Simulation summary

When the reaction Ru(CO)3(tmm·H)* + H2 → Ru(CO)2(tmm·H)(H2)* + CO on O-bound Ru(CO)$_3$(TMM·H) complex from the reaction of Ru(TMM)(CO)$_3$ (TMM = trimethylenemethane) with surface O-H on amorphous SiO$_2$ having 4.1 OH per nm² (1.45 nm² cell, gas at 10 Pa) is calculated with transition-state theory on r2SCAN+rVV10 (remark: not checked against measurements; a lower path may exist; one patch of a glass that a learned potential made; the ligand could probably leave far faster unaided; the slab has a lower form; with estimated vibrations), the base-10 logarithm of the per-site net rate in s⁻¹ at 150 °C, assuming no competing reactions is -15.4, the base-10 logarithm of the per-site net rate in s⁻¹ at 250 °C, assuming no competing reactions is -11.7, the base-10 logarithm of the per-site net rate in s⁻¹ at 350 °C, assuming no competing reactions is -9.3 and the base-10 logarithm of the per-site net rate in s⁻¹ at 450 °C, assuming no competing reactions is -7.5.